Calculated properties

Calculations on InGe3Bi (P21/m) with r²SCAN+rVV10 yield a magnetic moment of 0.00 μB/atom. With r²SCAN, we obtain for the (110) surface of Ca8Ta11AsO38 (P2) a surface energy per unit area of 1.00 J/m2. With an optimally tuned hybrid (PBE-based), we obtain for chalcopyrite CdSiAs₂ (I4̄2d) a tuned short-range exact-exchange mixing parameter of 25.2 % and a Wannier spread Ω of the orbital used for tuning of 3.61 Å². Calculations on the (110) face of chalcopyrite ZnSnP₂ with the study of adsorption in HSE06+D4 (starting from r²SCAN+rVV10's structures) yield an energy of adsorption of oxygen from D4-corrected HSE06 of 0.70 eV, an energy of adsorption of sulfur from D4-corrected HSE06 of -0.18 eV and a difference in adsorption energies ΔE_ads(O) − ΔE_ads(S) from D4-corrected HSE06 of 0.877 eV.